First-principles data

inverse Heusler Fe2CoSi by r²SCAN, for the best-conducting or the mean polarisation (remark: above a zero of ε1 at 0.99 eV that is too damped to count) => lowest plasmon resonance energy (max-conductivity or avg. polarization) 21.88 eV
KOsF6 (R-3) by hybrid DFT (HSE06) => calculated bandgap 3.81 eV